Q: What does HSE06 hybrid DFT give for Zn on Ga's site in InGaZnO4 in P2/m (Ga and Zn ordered in rows, charge +1, spin 1, about Cs symmetry, nucleus: O with 1 Ga at 1.93 Å and 2 Zn at 2.05 to 2.08 Å, with the most spin, mean of 2 alike)?
A: The isotropic ¹⁷O hyperfine coupling a is -25.3 MHz, the axial ¹⁷O hyperfine coupling b (A∥ = a + 2b) is -56.8 MHz, the quadrupole coupling eQVzz/h of ¹⁷O is -11.3 MHz, the field-gradient asymmetry η is 0.21, the net spin on the atom (in its Voronoi cell) is 0.737 electrons and the net s spin on the atom (in its PAW sphere) is 0.012 electrons.